r²SCAN gives AgFeF4 (R3) a formation energy per atom of -2.12 eV/atom. r²SCAN predicts that I2ORb4 (I4/mmm) has a formation energy per atom of -1.48 eV/atom. r²SCAN predicts that Eu2N2Zn (I4/mmm) has a formation energy per atom of -0.92 eV/atom. GGA-PBEsol gives AgAuNa2S2 (C2/c) a formation energy per atom of -0.62 eV/atom. r²SCAN+D4 gives GeSb4Se4 (P-3m1) a formation energy per atom of -0.17 eV/atom. r²SCAN+rVV10 predicts that C3O2TaTi3 (P3m1) has a formation energy per atom of -1.67 eV/atom. r²SCAN+U gives Ca3MoO5 (P1) a formation energy per atom of -2.85 eV/atom. r²SCAN gives AsNi2Sb2Tb3 (R3m) a formation energy per atom of -1.11 eV/atom.